First-principles data

## hexagonal lanthanum sesquioxide, shear strain of +2.4% between the [0001] and [11̄00] directions
HSE06 results
remark: doubtful
hole effective mass mh* harmonically averaged over directions: 1.549 mₑ

## orthorhombic CdH₂F₄ in #70
r2SCAN results
remark: doubtful: two programs disagree under PBEsol
hole effective mass mh* harmonically averaged over directions: 3.117 mₑ